ordered Sc0.5Al0.5N(010) [C2/m], 7.6 Å thin film
functional: PBEsol
CBM depth below vacuum: 3.20 eV

ordered GaAs0.8Sb0.2 [Cm], point defect Sb_As^× (site 2 of 4), 30-atom simulation cell
functional: PBEsol
mean outward displacement of first-shell atoms from the defect site: 0.125 Å
maximum host-atom displacement: 0.139 Å

PbMoO4 [C2/c], neutral Pb vacancy, 24-atom cell
functional: HSE06@PBE
theoretical largest energy gap near the Fermi level: 2.237 eV
theoretical occupied-unoccupied gap: 1.292 eV

HfSSe, two-dimensional structure
functional: PBEsol
CBM depth below vacuum: 5.04 eV